Simulation summary

Calculations on HfTa₂Mo [P4/mmm] with PET-MAD-S 1.6 (machine-learned potential) yield a V/N of 18.4 Å^3/atom.

Calculations on Rb2NaTeH [P4/mmm] with DFT (PBEsol) yield a V/N of 30.3 Å^3/atom.

With r2SCAN meta-GGA, we obtain for half-Heusler HfPtGe a V/N of 19.3 Å^3/atom.

With DFT (PBEsol), we obtain for Sr2AlGeP [P21/m] a V/N of 26.2 Å^3/atom.

Calculations on B2 cobalt aluminide [Pm3̄m] with HISS yield a V/N of 10.9 Å^3/atom.

With DFT-LDA, we obtain for Cd₂HgZnSe₄ [Cm] (-1.6% biaxial strain parallel to (001)) a V/N of 25.8 Å^3/atom.

With r2SCAN meta-GGA, we obtain for Na3LaAc2Te6 [C2/m] a V/N of 36.4 Å^3/atom.

With rVV10, we obtain for TaPt₂S₃Te₃ [Cm] a V/N of 23.8 Å^3/atom.